AuZrPO5 (C2/c); DFT-r2SCAN (remark: without LO-TO splitting); top zone-centre optical mode 1080 cm⁻¹
TiGe (Pnma), in the ZrGe lattice; PET-MAD-S 1.6 (machine-learned potential) (remark: without LO-TO splitting); top zone-centre optical mode 213 cm⁻¹